Task: estimate the DFT-LDA result for MnFeNi6 (space group P4/mmm) (+1.5% biaxial strain in the (001) plane).
Answer: magnetic moment 1.18 μB per atom